crystal	space group	system	functional	remark	surface energy [J/m2]
Ti4AlSi7	I-4m2	(116) face	DFT (r2SCAN)	-	1.73
CoSeS	P2_13	(201) face	DFT (r2SCAN)	-	0.72
CuNbF6	P4_2/mcm	(001) face	r2SCAN+rVV10	perhaps lowered by a distortion	0.25
LiAg4F5	I4	(101) surface	r2SCAN+rVV10	may be polar	0.75
Ba3RuO6	P21/c	(010) surface	DFT (r2SCAN)	-	0.63
MnFe2O4	Imma	(121) face	r2SCAN+U	may be polar	1.17
Te2O5	P2_1	(100) face	DFT (r2SCAN)	-	0.73
Si2ON2	Cmc2_1	(110) face	DFT (r2SCAN)	-	2.03
Hf4C3N	R-3m	(01-18) surface	DFT (r2SCAN)	-	1.81
TlScSe2	R-3m	(0001) surface	r2SCAN+rVV10	may be polar	0.82
Li2AgSb	F-43m	(110) surface	DFT (r2SCAN)	-	0.53
PbTe	P6_3/mmc	(11-23) face	r2SCAN+rVV10	-	0.41